Simulation summary

According to RPBE, hcp Ru asymmetric 22° GB (10 -9 -1 7)/(5 -11 6 7) with interstitial C (position 20 in the MLIP stability order of 101 sites (most stable = 1), coverage of 0.84 solute atoms per nm²) (remark: not checked against measurements) has a segregation energy relative to the most stable bulk Ru site (negative = bound) of -1.16 eV.